Computed values

According to HSE06, BaSrPb2O6 (barium strontium lead oxide) (I-42m, no. 121) (remark: doubtful: the cell and its end members may not have kept one structure) has an enthalpy of mixing ΔH_mix from the I4/mcm end members BaPbO3 and SrPbO3 of 2.158 meV atom⁻¹.